Calculated properties

When Na2LaCeTi4O12 (space group C2) is calculated with DFT-HSE06, the computed band gap is 2.16 eV.
When C8H24Cu5N34 (space group P-1) is calculated with r2SCAN+rVV10, the electron mass (along a) is 40 m_e.
When SrUF6 (space group Fm-3m) is calculated with r2SCAN+U, the magnetisation is 0.12 T.
When La2Rh5Cu2Sb (space group P4/mbm) is calculated with DFT-r2SCAN, the interband ε2 (0.5 eV) is 56, the interband ε2 (0.75 eV) is 34, the interband ε2 (1 eV) is 31, the interband ε2 (1.25 eV) is 28, the interband ε2 (1.5 eV) is 25 and the interband ε2 (2 eV) is 20.